Calculated properties

Si(001)-2×1 with Cl termination, reaction GeCl2(g) + Cl* → GeCl3* (insertion in a surface bond) at a surface Si atom, computational cell spanning 2.36 nm^2 / transition-state theory on HSE06-D3(BJ)//r2SCAN+rVV10 with a ωB97M-V cluster correction (remark: not checked against measurements) / log10 of the gas-surface reaction rate per available site (s⁻¹) at a reactant partial pressure of 1 Torr and 400 °C -4.9 / log10 of the gas-surface reaction rate per available site (s⁻¹) at a reactant partial pressure of 1 Torr and 600 °C -3.5 / log10 of the gas-surface reaction rate per available site (s⁻¹) at a reactant partial pressure of 1 Torr and 800 °C -2.5 / log10 of the gas-surface reaction rate per available site (s⁻¹) at a reactant partial pressure of 1 Torr and 1000 °C -1.9 / log10(kf/s⁻¹) at 400 °C starting from the adsorbed pre-reaction complex 3.4 / log10(kf/s⁻¹) at 600 °C starting from the adsorbed pre-reaction complex 5.3
(2×1) phase of Cl-covered Si(001), reaction SiCl2(g) + Cl* → SiCl3* (insertion in a surface bond) at a surface Ge atom next to Si, 2.36 nm² simulation cell / transition-state theory on rev-vdW-DF2//r2SCAN+rVV10 (remark: not checked against measurements) / log10 of the rate in s⁻¹ per unoccupied site for gas-phase reactant at 1 Torr crossing the barrier at 400 °C 0.9 / log10 of the rate in s⁻¹ per unoccupied site for gas-phase reactant at 1 Torr crossing the barrier at 600 °C 1.0 / log10 of the rate in s⁻¹ per unoccupied site for gas-phase reactant at 1 Torr crossing the barrier at 800 °C 1.2 / log10 of the rate in s⁻¹ per unoccupied site for gas-phase reactant at 1 Torr crossing the barrier at 1000 °C 1.3 / lg(k/s⁻¹), adsorbed state → TS, at 400 °C 9.9 / lg(k/s⁻¹), adsorbed state → TS, at 600 °C 10.3
α-cristobalite SiO2(101) with 4.9 single silanols per nm², reaction O-MoCl4* + Si2H6 → O-MoHCl3* + SiH2(SiH3)Cl (ligand swap with a co-reactant; following O-H* + MoCl5 → O-MoCl4* + HCl; the grafted Mo is bonded to one O of the surface), 1.63 nm² cell / transition-state theory on HSE06-D3(BJ)//r2SCAN+rVV10 with a CCSD(T) cluster correction (remark: not checked against measurements) / log10 of the rate in s⁻¹ per unoccupied site for gas-phase reactant at 1 Torr crossing the barrier at 100 °C -3.9 / log10 of the rate in s⁻¹ per unoccupied site for gas-phase reactant at 1 Torr crossing the barrier at 200 °C -2.8 / log10 of the rate in s⁻¹ per unoccupied site for gas-phase reactant at 1 Torr crossing the barrier at 300 °C -2.1 / log10 of the rate in s⁻¹ per unoccupied site for gas-phase reactant at 1 Torr crossing the barrier at 400 °C -1.5 / lg(k/s⁻¹), adsorbed state → TS, at 100 °C 1.7 / lg(k/s⁻¹), adsorbed state → TS, at 200 °C 3.7